First-principles data

Calculations on SnSi3O8 (C2/m, no. 12) (+0.5% isotropic strain within the (100) plane) with HSE06@PBE yield a calculated E_g of 5.37 eV. Calculations on Mn2Sr3O8 (R-3m, no. 166) with r2SCAN yield a calculated E_g of 1.57 eV. Calculations on TiO2 (P3221, no. 154) (+2.4% isotropic strain within the (0001) plane) with GFN1-xTB (tight binding) yield a calculated E_g of 3.10 eV. When unstrained TiO2 (phase not stated) is measured, the band gap is 3.2 eV (bulk). With PBE, we obtain for a sheet of HfTiS2Se2 (remark: doubtful: the gap is so narrow that the bands may be crossed or inverted) a calculated E_g of 0.14 eV. Calculations on Zr3SiO8 (P4/mmm, no. 123) (4.5 GPa) with B3LYP+D3(BJ) yield a calculated E_g of 2.60 eV. With LDA, we obtain for MnPTe3 (C2/m, no. 12) a calculated E_g of 0.00 eV. Calculations on GaInP2 (P3m1, no. 156) (-0.8% isotropic strain within the (0001) plane) with HSE06@PBE yield a calculated E_g of 1.48 eV. In the lab, unstrained GaInP2 (phase not stated) shows a band gap of 1.86 eV (lattice-matched to GaAs; varies with ordering). With LDA, we obtain for SnCuAg (I4/mmm, no. 139) (+2.4% axial strain along [110] at fixed cross-section) a calculated E_g of 0.00 eV. With PBE, we obtain for PbCuSrO4 (I4mm, no. 107) a calculated E_g of 0.00 eV. Calculations on ZnSnSb2 (I-42d) with WC yield a calculated E_g of 0.00 eV. When it is measured, the band gap is 0.4 eV (chalcopyrite). Calculations on SnHfS4 (P-3m1, no. 164) (-0.8% isotropic strain within the (0001) plane) with HSE06@PBE yield a calculated E_g of 1.77 eV. With WC+U, we obtain for FeLa2LiO6 (R-3, no. 148) a calculated E_g of 1.48 eV. With LDA, we obtain for Hf4ZnCdO10 (Amm2, no. 38) a calculated E_g of 3.49 eV. With PBE0, we obtain for cubic perovskite YAlO3 (Pm-3m) a calculated E_g of 5.10 eV. With LDA, we obtain for HgAg5SbO6 (P-31c, no. 163) (-3.6% (11-20) biaxial strain, out-of-plane dimension fixed) a calculated E_g of 0.00 eV. With PBE0, we obtain for TaKS3 (R3m, no. 160) (8 GPa) a calculated E_g of 1.28 eV. With PBE, we obtain for In2PAs (P3m1) a calculated E_g of 0.15 eV. With HSE06, we obtain for a two-dimensional crystal of MoS2 (uniaxially strained by -2% along a shortest lattice vector) a calculated E_g of 2.25 eV. Calculations on GeSb2Se2Te2 (R-3m) (-3% biaxial strain in the (0001) plane) with LDA yield a calculated E_g of 0.00 eV. Calculations on Au3CoTh2 (P-6m2, no. 187) with r2SCAN yield a calculated E_g of 0.00 eV. Calculations on LaBiAl2O6 (R32) (+1% biaxial strain in the (0001) plane) with r2SCAN yield a calculated E_g of 3.16 eV. With LDA, we obtain for Fe2PBr (P3m1, no. 156) (remark: not the ground state) a calculated E_g of 0.00 eV. With PBEsol, we obtain for AlRhMo (Pmmm, no. 47) a calculated E_g of 0.00 eV. With optB86b-vdW, we obtain for a two-dimensional crystal of MoSSe a calculated E_g of 1.56 eV.